Computed values

crystal	symmetry	functional	mean refractive index change per unit pressure [10⁻³ per GPa]	maximum stress-optic coefficient [per TPa]	largest longitudinal-mode acousto-optic figure of merit [10⁻¹⁵ s³/kg]	largest Brillouin scattering figure of merit n⁷p²/ρv [10⁻⁹ m² s/kg]
BaPbF$_6$	P$\bar{1}$	DFT-r2SCAN	9.89	13.61	6.80	77.8